At the r2SCAN level, monoclinic MgV<sub>2</sub>Co<sub>3</sub>Sb<sub>3</sub> [No. 9] shows a bulk modulus of 144 GPa. According to r2SCAN, Ti4RhIr [C2/m] has an absorption of a small sphere in water (400 to 700 nm) of 11 μm²/μm³ and an absorption of a small sphere in water (700 to 1350 nm) of 3.7 μm²/μm³. At the r2SCAN level, tetragonal Ca<sub>2</sub>NiAl<sub>4</sub>Ge<sub>2</sub> [No. 139] shows a mean interband ε2 from 800 to 2500 nm of 12. At the r2SCAN level, orthorhombic MgInGa<sub>4</sub> [No. 71] shows a mean Bader charge (Mg) of 1.56 e, a mean Bader charge (In) of 0.29 e and a mean Bader charge (Ga) of -0.46 e. According to r²SCAN+U, orthorhombic GdTiO<sub>3</sub> has a bulk modulus of 188 GPa. At the r²SCAN+rVV10 level, TiI3Br [P2_1/m, no. 11] shows a mean Bader basin volume (Ti) of 11.4 Å³, a mean Bader basin volume (I) of 50.9 Å³ and a mean Bader basin volume (Br) of 42.2 Å³. According to r²SCAN+U, monoclinic K<sub>8</sub>Co<sub>3</sub>O<sub>8</sub> [No. 12] has a mean Bader charge (K) of 0.83 e, a mean Bader charge (Co) of 1.12 e and a mean Bader charge (O) of -1.25 e. At the r2SCAN level, orthorhombic YBO<sub>3</sub> [No. 40] shows a mean Bader basin volume (Y) of 12.5 Å³, a mean Bader basin volume (B) of 1.6 Å³ and a mean Bader basin volume (O) of 15.0 Å³. According to r²SCAN+rVV10, rhombohedral CaGa<sub>2</sub>Bi<sub>2</sub> [No. 166] has an elastic constant (C11) of 84.6 GPa, an elastic constant (C12) of 24.7 GPa, an elastic constant (C13) of 27.4 GPa, an elastic constant (C33) of 64.8 GPa, an elastic constant (C44) of 27.0 GPa and an elastic constant (C14) of 12.1 GPa. According to r2SCAN, monoclinic Ti<sub>4</sub>IrGa [No. 12] has an interband ε2 (0.5 eV) of 33, an interband ε2 (0.75 eV) of 39, an interband ε2 (1 eV) of 41, an interband ε2 (1.25 eV) of 38, an interband ε2 (1.5 eV) of 36 and an interband ε2 (2 eV) of 28. At the r²SCAN+U level, monoclinic LaU<sub>2</sub>O<sub>7</sub> [No. 11] shows an electron density of states mass of 6.4 m_e, an effective density of conduction states at 300 K of 4.1e+20 per cm³, a distance to the next conduction band of its spin of 0.00 eV, a distance to the conduction bottom of the other spin of 0.07 eV, a hole mass of 3.7 m_e and a hole density of states mass of 2.6 m_e. According to r2SCAN, BaCa3F8 [Pm-3m] has a formation energy of -4.17 eV/atom. At the r2SCAN level, trigonal Ca<sub>3</sub>Rh<sub>2</sub>Pd<sub>2</sub>As<sub>4</sub> [No. 164] shows an interband ε2 (3 eV) of 8.6 and an interband ε2 (5 eV) of 6.4. At the r2SCAN level, rhombohedral Ba<sub>3</sub>Rh(BO<sub>3</sub>)<sub>3</sub> [No. 148] shows a gap slope with pressure of 27.0 meV/GPa, a calculated gap slope with log volume of -2.51 eV, a calculated least direct gap slope with log volume of -2.51 eV and a hydrostatic bulk modulus of 93.2 GPa. At the r2SCAN level, monoclinic TiNb<sub>10</sub> [No. 12] shows a mean Bader charge (Ti) of 0.94 e and a mean Bader charge (Nb) of -0.09 e. At the r2SCAN level, orthorhombic LaRh<sub>3</sub>BAs [No. 63] shows an interband ε2 (0.5 eV) of 31, an interband ε2 (0.75 eV) of 28, an interband ε2 (1 eV) of 24, an interband ε2 (1.25 eV) of 22, an interband ε2 (1.5 eV) of 18 and an interband ε2 (2 eV) of 18. According to r2SCAN, tetragonal Ti<sub>2</sub>Pd<sub>2</sub>InBi [No. 122] has a mean electron effective mass of 1.10 m_e. At the r2SCAN level, orthorhombic ErPS [No. 62] shows an elastic constant (C44) of 47.8 GPa, an elastic constant (C55) of 48.7 GPa and an elastic constant (C66) of 51.7 GPa. At the r²SCAN shifted to the HSE06 gap level, tetragonal Fr<sub>3</sub>NbF<sub>8</sub> [No. 121] shows a refractive index at 589 nm (across c) of 1.60 and a refractive index at 589 nm (along c) of 1.62. At the r2SCAN level, tetragonal Rh<sub>5</sub>Zn<sub>4</sub>Al [No. 123] shows an interband ε2 (0.5 eV) of 38, an interband ε2 (0.75 eV) of 18, an interband ε2 (1 eV) of 14, an interband ε2 (1.25 eV) of 12, an interband ε2 (1.5 eV) of 11 and an interband ε2 (2 eV) of 13. According to HSE06, monoclinic NaSnBrCl<sub>2</sub> [No. 11] has a calculated band gap of 3.32 eV. At the r²SCAN+U level, LaNp2O6 [P-1] shows a volume of 13.8 Å³/atom. According to r2SCAN, MgPtZn2 [Fm-3m] has a mean Bader basin volume (Mg) of 5.4 Å³, a mean Bader basin volume (Pt) of 24.7 Å³ and a mean Bader basin volume (Zn) of 14.5 Å³. At the r2SCAN level, monoclinic Ca<sub>3</sub>Mg<sub>2</sub>In<sub>4</sub> [No. 12] shows an interband ε2 (3 eV) of 12 and an interband ε2 (5 eV) of 3.6.